Compound, Space group, Case, Functional, Remark, Formation energy [eV per atom]
YTaN2O, Pnma, -, r2SCAN+rVV10, doubtful: it includes the strain energy of another functional's geometry, -2.3
Hf2Zr2S5Te3, Pm, "ultrathin sheet, 1 layer", rVV10, -, -1.3
Pb2CdSe2Te, Immm, -, DFT (PBEsol), -, -0.4
BiIn2Sb3Te9, Cm, -, SevenNet-l3i5 (machine-learned potential), doubtful: it includes the strain energy of another functional's geometry, -0.2
Au3GeSb, P-1, -, MS-PBEl, doubtful: it includes the strain energy of another functional's geometry, 0.0
TaWGe, P-62m, -, optB88-vdW, doubtful: it includes the strain energy of another functional's geometry, 0.0
MgZn2O3, P-3m1, -, r2SCAN+D3(BJ), -, -2.1
Co5Ni4Cu2Ag, Cm, -, DFT (r2SCAN), -, 0.2
CsRu2AsP, Cmcm, -, BEEF-vdW, -, -0.5
HgP2, Pna21, -, DFT (PBEsol), -, 0.0
Ca3Ga2Ge4, C2/m, -, hybrid DFT (HSE06), doubtful: it includes the strain energy of another functional's geometry, -0.5
MoInO4, Cmmm, -, hybrid DFT (HSE06), doubtful: it includes the strain energy of another functional's geometry, -1.8
HfSnO4, I4_1/amd, -, hybrid DFT (HSE06), -, -2.5
Rb2OsCl4Br2, I4/mmm, -, DFT (r2SCAN), -, -1.4
Ba2PN3, Cmcm, -, SCAN, doubtful: it includes the strain energy of another functional's geometry, -1.1
Y2VAsO8, I-4m2, -, WC, -, -2.7